Calculations on HfReSi [P-62m] with DFT (r2SCAN) yield a N(EF) with SOC of 0.24 per eV per atom.
With r2SCAN+U, we obtain for K2PbUCl8 [P2/m] a local magnetic moment on U of 1.86 μ_B.